Q: What does LDA give for NiPtCuAl3 [Pmm2]?
A: The density of states within about 0.2 eV of the Fermi energy is 0.431 states/eV per atom.

Task: estimate the PBEsol result for MgNi7 [Fm-3m, #225] (+1% biaxial strain parallel to (001)).
Answer: density of states within about 0.2 eV of the Fermi energy 1.275 states/eV per atom, spin polarisation near the Fermi level -63.56 %, largest on-site spin moment 0.447 Bohr magnetons, MAE per atom (> 0 for easy axis) 0.005 meV/atom, MCA energy density (+ easy axis, − easy plane) 0.074 MJ/m³ and element-resolved orbital moment for the most magnetic element 0.034 Bohr magnetons

Task: estimate the OFR2 result for Al4NiPtRh2 [Amm2, #38] (10 GPa) (remark: doubtful: the average over energy may be far from the value at the Fermi level itself, and can even change the other way).
Answer: density of states within about 0.2 eV of the Fermi energy 0.366 states/eV per atom

Task: estimate the MS2 result for In2RhV5 [P-4m2, #115].
Answer: density of states within about 0.2 eV of the Fermi energy 0.651 states/eV per atom

Task: estimate the r2SCAN result for Sc6Te2S [C2/m].
Answer: density of states within about 0.2 eV of the Fermi energy 0.705 states/eV per atom

Task: estimate the r2SCAN result for Al2Co3Ti3 [R32, #155].
Answer: density of states within about 0.2 eV of the Fermi energy 0.829 states/eV per atom

Task: estimate the PBEsol result for MnWN2 [P63/mmc].
Answer: density of states within about 0.2 eV of the Fermi energy 0.408 states/eV per atom, largest on-site spin moment 2.367 Bohr magnetons, MAE per atom (> 0 for easy axis) -0.167 meV/atom, MCA energy density (+ easy axis, − easy plane) -2.894 MJ/m³, element-resolved orbital moment for the most magnetic element 0.027 Bohr magnetons and G_VRH 189.0 GPa

Task: estimate the r2SCAN+SOC result for Cr3Co [Pm-3n] (on the lattice of Cr3Pd).
Answer: density of states within about 0.2 eV of the Fermi energy 0.833 states/eV per atom, largest on-site spin moment 1.622 Bohr magnetons and highest atom-resolved orbital moment mL in absolute value 0.071 Bohr magnetons

Task: estimate the r2SCAN result for Co5Cu2Ni3 [Amm2, #38].
Answer: density of states within about 0.2 eV of the Fermi energy 0.913 states/eV per atom, spin polarisation near the Fermi level -69.83 % and largest on-site spin moment 1.891 Bohr magnetons

Q: What does PBEsol give for As4BaCaZn4 [Cmmm, #65]?
A: The density of states within about 0.2 eV of the Fermi energy is 0.034 states/eV per atom.

Q: What does LDA (VWN) give for HfZr4Zn [P4/mmm] (+1.5% biaxial strain in the (100) plane)?
A: The density of states within about 0.2 eV of the Fermi energy is 1.344 states/eV per atom.

Task: estimate the GFN1-xTB (tight binding) result for 2H-NbS2 [P63/mmc] (+2.25% biaxial strain in the (0001) plane, other dimensions held) (remark: doubtful: it relaxed to a cell whose proportions differ from the given one's by over 8%).
Answer: density of states within about 0.2 eV of the Fermi energy 1.514 states/eV per atom, strain-induced change in total energy 8.367 meV/atom and half-trace of the in-plane stress tensor (compression negative) 3.197 GPa

Task: estimate the HSE06 result for Fe3Mn [Pmma, #51] (uniaxially strained by +4.5% along [100]).
Answer: density of states within about 0.2 eV of the Fermi energy 0.400 states/eV per atom, spin polarisation near the Fermi level -52.68 % and largest on-site spin moment 3.589 Bohr magnetons

Q: What does HSE06+D3(BJ) give for Te2Zr [P6_3mc, #186] (uniaxially strained by +3.6% along [11-20])?
A: The density of states within about 0.2 eV of the Fermi energy is 0.130 states/eV per atom.

Task: estimate the PBEsol result for As3PPu4 [Pm-3m, #221] (under biaxial strain of +1.5% in the (001) plane, other dimensions fixed).
Answer: density of states within about 0.2 eV of the Fermi energy 3.663 states/eV per atom, spin polarisation near the Fermi level 98.16 %, largest on-site spin moment 4.653 Bohr magnetons, strain-induced change in total energy 8.094 meV/atom and half-trace of the in-plane stress tensor (compression negative) 3.360 GPa

Task: estimate the BEEF-vdW result for Ca3Cu4Sr [P3m1, #156] (uniaxially strained by -1% along [1-100]).
Answer: density of states within about 0.2 eV of the Fermi energy 0.561 states/eV per atom

Q: What does BEEF-vdW give for Al2NO [R-3m, #166]?
A: The density of states within about 0.2 eV of the Fermi energy is 0.272 states/eV per atom and the Fermi velocity averaged over the Fermi surface is 5.969 10⁵ m/s.

Q: What does PBEsol give for B2W [R-3m, #166]?
A: The density of states within about 0.2 eV of the Fermi energy is 0.298 states/eV per atom.

Task: estimate the PBEsol result for Al2Co2CuHfIr2 [P-4m2, #115] (under biaxial strain of +3% in the (001) plane, other dimensions fixed).
Answer: density of states within about 0.2 eV of the Fermi energy 0.411 states/eV per atom, strain-induced change in total energy 31.70 meV/atom and half-trace of the in-plane stress tensor (compression negative) 12.13 GPa

Q: What does r2SCAN give for Heusler FeCo2Ge [Fm-3m] (-3% biaxial strain in the (110) plane) (remark: doubtful: the average over energy may be far from the value at the Fermi level itself, and can even change the other way)?
A: The density of states within about 0.2 eV of the Fermi energy is 0.199 states/eV per atom, the Fermi velocity averaged over the Fermi surface is 7.841 10⁵ m/s and the spin polarisation near the Fermi level is 45.62 %.

Task: estimate the HSE06 result for Ir7Zn [Fm-3m, #225] (remark: doubtful).
Answer: density of states within about 0.2 eV of the Fermi energy 0.701 states/eV per atom

Q: What does WC give for Ru3Mo3Ni2 [P4mm] (on the lattice of W3Mo3Ni2)?
A: The density of states within about 0.2 eV of the Fermi energy is 0.787 states/eV per atom.

Q: What does rSCAN give for Fe4SiTi3 [Im-3m, #229] (10 GPa)?
A: The density of states within about 0.2 eV of the Fermi energy is 0.112 states/eV per atom.

Q: What does PBEsol give for Ni2CoAl3 [P4/mmm]?
A: The density of states within about 0.2 eV of the Fermi energy is 0.505 states/eV per atom, the G_VRH is 88.47 GPa, the E_VRH is 227.9 GPa, the elastic constant C11 is 253.8 GPa, the elastic constant C12 is 135.4 GPa and the elastic constant C13 is 151.8 GPa.